At the r²SCAN level, Ge5C3 [R3m, #160] (in the unit cell of Si5C3) shows a min. optical phonon freq. at Γ (imag. as negative) of 25.89 cm⁻¹.
According to PBEsol, TlPSSe2 [Immm] (on the lattice of CsPSSe2) has a min. optical phonon freq. at Γ (imag. as negative) of 11.45 cm⁻¹.
According to HSE06, PdSrH4 [Immm, #71] (applied [001]–[100] shear of +4.5%) has a min. optical phonon freq. at Γ (imag. as negative) of 101.0 cm⁻¹.
According to PBEsol, RhNb [P2/m, #10] (pressure: 3 GPa) has a min. optical phonon freq. at Γ (imag. as negative) of 84.31 cm⁻¹.
At the HSE06 level, Rb2AuF5 [P4/mmm] shows a min. optical phonon freq. at Γ (imag. as negative) of -43.98 cm⁻¹.
At the PBEsol level, Rb2GeF4Br2 [I4/mmm, #139] ((100) plane strained biaxially by +1.5%) shows a min. optical phonon freq. at Γ (imag. as negative) of 36.16 cm⁻¹, an average ε_∞ of 2.339 and a mean long-wavelength refractive index of 1.529.
At the PET-OMat-S (machine-learned potential) level, CrB2 [P6_3/mmc, #194] shows a min. optical phonon freq. at Γ (imag. as negative) of 152.6 cm⁻¹.
According to HSE06, Ag2Cu2TiSe4 [I-42m] has a min. optical phonon freq. at Γ (imag. as negative) of 44.49 cm⁻¹.
At the PET-OMat-S (machine-learned potential) level, Al2CuSc [P4/mmm, #123] shows a min. optical phonon freq. at Γ (imag. as negative) of 115.7 cm⁻¹.
According to PET-OMat-S (machine-learned potential), AgCuHgSiS4 [I-4] has a min. optical phonon freq. at Γ (imag. as negative) of 33.66 cm⁻¹, an average κ_L at 300 K of 0.806 W m-1 K-1, a κ_L perpendicular to c at 300 K of 0.904 W m-1 K-1, a lattice thermal conductivity parallel to c (300 K) of 0.612 W m-1 K-1 and a lattice thermal conductivity (κ_xx + κ_yy + κ_zz)/3 at 300 K with one isotope per element of 0.808 W m-1 K-1.
At the r²SCAN level, HgCu2GeSSe3 [Cm, #8] (pressure: 2 GPa) shows a min. optical phonon freq. at Γ (imag. as negative) of 33.22 cm⁻¹.
According to r²SCAN, GdNaSe2 [R-3m, #166] (-2.4% (0001) biaxial strain, out-of-plane dimension fixed) has a min. optical phonon freq. at Γ (imag. as negative) of 116.2 cm⁻¹.
According to r²SCAN, BiCuO4 [Cmmm] has a min. optical phonon freq. at Γ (imag. as negative) of 122.7 cm⁻¹.
According to AM05, BeRbSb [P-6m2, #187] has a min. optical phonon freq. at Γ (imag. as negative) of 67.21 cm⁻¹.
According to PBEsol, Sn2Si3Ge3 [Pm] (+2% uniaxial strain along [001], other dimensions held) has a min. optical phonon freq. at Γ (imag. as negative) of 43.30 cm⁻¹.
At the r²SCAN level, ordered Si0.5Ge0.1Sn0.4 [R3m, #160] (pressure: 1 GPa) shows a min. optical phonon freq. at Γ (imag. as negative) of 40.48 cm⁻¹.
According to r²SCAN, NbAlO4 [Pnc2, #30] (uniaxial strain ∥ [100]: +2.4%, transverse dimensions constant) has a min. optical phonon freq. at Γ (imag. as negative) of 142.7 cm⁻¹.
At the PET-OMat-S (machine-learned potential) level, AlZnNb4N2 [P-6m2, #187] (remark: doubtful: it relaxed to a cell whose proportions differ from the given one's by over 8%) shows a min. optical phonon freq. at Γ (imag. as negative) of 72.18 cm⁻¹.
At the HSE06 level, GaAl3InCuO8 [R3m, #160] (-1.5% (0001) biaxial strain, out-of-plane dimension fixed) shows a min. optical phonon freq. at Γ (imag. as negative) of 115.3 cm⁻¹.
According to PBEsol, CdNa2Cl4 [Cmmm, #65] has a min. optical phonon freq. at Γ (imag. as negative) of 61.51 cm⁻¹, an average ε_∞ of 2.776 and a mean long-wavelength refractive index of 1.666.
According to r²SCAN, Mg2CdSeTe2 [I-4m2, #119] has a min. optical phonon freq. at Γ (imag. as negative) of 41.62 cm⁻¹.
At the r²SCAN level, Ru4FeMnTa2 [I4/mmm, #139] shows a min. optical phonon freq. at Γ (imag. as negative) of 109.0 cm⁻¹.
According to PET-MAD-S 1.6 (machine-learned potential), Nb2GaAl3 [R-3m] (on the lattice of Hf2GaAl3) has a min. optical phonon freq. at Γ (imag. as negative) of 80.04 cm⁻¹.
At the HISS level, Ta2S5 [Cmmm] shows a min. optical phonon freq. at Γ (imag. as negative) of -248.8 cm⁻¹.